{"formula": "lone Zr in HfO2, 3.2 nm on 1.6 nm of SiO2", "xc": "HSE06 trap levels in multiphonon rate equations with Poisson's equation", "threshold drift as log₁₀(ΔV_TH/1 mV)": -0.535}